DFT results

We ran HSE06 hybrid DFT on the point defect Cd_Al in tetragonal GaAlSb₂ [P4̄m2] (ordered alloy, chemical potentials referenced to the elemental phases) (remark: not checked against measurements) and found that its defect formation energy at mid-gap is 0.67 eV, its stable charge state q at midgap EF is -1 e, its E_form at the VBM (q = 0) is 1.04 eV and its E_form at the VBM (q = -1) is 1.22 eV.
When the point defect Gd_Ga in cubic Ga₇AlAs₈ [F4̄3m] (ordered alloy, 24g site with 4-fold As coordination, mean distance 2.46 Å, atoms exchanged with the pure elemental phases) is calculated with rev-vdW-DF2 with HSE06 band edges (remark: the guest's 4f shell is frozen; not checked against measurements), the defect formation energy at mid-gap is 0.08 eV and the stable charge state q at midgap EF is 0.00 e.
When the point defect Fe_In in tetragonal InAlP₂ [P4̄m2] (chemical potentials referenced to the elemental phases) is calculated with HSE06 hybrid DFT (remark: a hybrid suits this metal reservoir poorly; not checked against measurements), the defect formation energy at mid-gap is 0.52 eV, the stable charge state q at midgap EF is -1 e, the E_form at the VBM (q = 0) is 0.92 eV and the E_form at the VBM (q = -1) is 1.66 eV.
We ran rev-vdW-DF2 with HSE06 band edges on the point defect B_Pb in galena (PbS) (chemical potentials referenced to the elemental phases) (remark: not checked against measurements) and found that its defect formation energy at mid-gap is 1.55 eV and its stable charge state q at midgap EF is 1 e.